DFT results

tetragonal Ba2IBrF2 [P4mm] | DFT-HSE06 | computed direct gap E_g^dir: 5.43 eV | bandgap calculated with spin–orbit coupling (SOC): 5.10 eV | computed minimum direct band gap with spin-orbit coupling: 5.10 eV